Compound	Space group	System	Functional	Formation energy per atom [eV/atom]
Cs1 F20 H4 K2 N1 Si2	P21, monoclinic	-	r²SCAN	-2.35
Hf1 Pt1 Se6 Te1	P1, triclinic	-	r²SCAN	-0.66
Cl7 Tl1 Yb1 Zn1	Cm, monoclinic	-	r²SCAN	-1.54
CdAlBiSe	P3m1	-	r2SCAN+D4	-0.39
Fe1 Sn1 W2	P-4m2, tetragonal	-	r²SCAN	0.08
Sn2TeO6	P21/c	no spin	r2SCAN+rVV10	-1.59
In3 S16 Sc2 Ti6	R3m, rhombohedral	-	r²SCAN	-1.47
Ga2 N3 Si1	Pmc21, orthorhombic	-	r²SCAN	-0.78